## sodium orthosilicate (Na$_4$SiO$_4$) in P$\bar{1}$
r2SCAN results
Bader volume averaged over Na sites: 8.7 Å^3
Bader volume averaged over Si sites: 2.9 Å^3
Bader volume averaged over O sites: 18.9 Å^3

## SrMg$_2$Zn$_9$ in R$\bar{3}$m
r2SCAN results
stiffness matrix element C$_{11}$: 121 GPa
stiffness matrix element C$_{12}$: 47.1 GPa
stiffness matrix element C$_{13}$: 36.7 GPa
stiffness matrix element C$_{33}$: 150 GPa
stiffness matrix element C$_{44}$: 37.7 GPa
stiffness matrix element C$_{14}$: 10.6 GPa

## HfNbMo$_2$ in P4/mmm
r2SCAN results
Hf 5d partial density of states at the Fermi level per eV per Hf atom: 0.78
Nb 4d partial density of states at the Fermi level per eV per Nb atom: 0.64
Mo 4d partial density of states at the Fermi level per eV per Mo atom: 1.24

## EuAl$_4$ in I4/mmm
r2SCAN results
plasma frequency: 3.89 eV
square root of the mean-square Fermi velocity: 6.30 ×10⁵ m/s
ρλ: 22.4 ×10⁻¹⁶ Ω m²
min. plasma freq.: 2.90 eV
ħω_p (max): 4.30 eV
best-axis ρλ: 19.3 ×10⁻¹⁶ Ω m²